Simulation summary

According to DFT (r2SCAN), decohesion at a (100) layer of interstitial carbon atoms in molybdenum (Mo) (Im-3m) (C coverage 2.52 atoms nm⁻² or 1 per 4 primitive 1×1 cells, no net cell charge, cleavage through a 1.58 Å interlayer gap) (remark: not checked against measurements; r2SCAN probably overstates the clean faces' magnetism) has a rigid ΔW_sep per C atom (doped minus pure crystal) of -1.78 eV, a maximum traction under rigid separation of 40.1 GPa and a relative shift of the maximum traction from the pure-crystal value of -6.4 %.